Simulation summary

| Formula | Symmetry | System | Method | Remark | E_f [eV] |
|---|---|---|---|---|---|
| CuTi3 | P4/mmm | neutral Cu_Ti center (next to 4 Cu and 8 Ti), supercell size: 32 atoms, chemical potential limit: Cu-rich | r²SCAN | - | 0.42 |
| N3WY | R3c | neutral V_Y center, 40-site supercell, all Δμ = 0 relative to the elemental phases | GGA-PBEsol | doubtful | 9.53 |